Computed values

Q: What does r2SCAN meta-GGA give for Ca4Ir2PdPtZn2 (Cm)?
A: The average distance d_avg from Pd to the 10 nearest atoms is 2.904 Å and the average distance d_avg from Pt to the 10 nearest atoms is 2.904 Å.

Task: estimate the r2SCAN meta-GGA result for Ni3Pd3In2Sn4 (Imm2).
Answer: average distance d_avg from Pd to the 10 nearest atoms 2.733 Å